Computed values

Ta3Mo (P21/m), (010) surface, 4.6 Å film; BEEF-vdW; calculated electronic band gap: 0.0 eV
β-AuTi3, point defect Rh_Au, 1 in every 8 substituted; r2SCAN; lattice parameter a: 5.078 Å; mean dopant-site bond length (CN = 12): 2.802 Å; volume change per atom: -0.540 %